| compound | space group | functional | remark | ΔEf [eV atom⁻¹] |
|---|---|---|---|---|
| PdU2C2 | I4/mmm | PBEsol | - | -0.14 |
| CI3F3Ge | C2/m | LDA | doubtful: it includes the strain energy of another functional's geometry | -1.14 |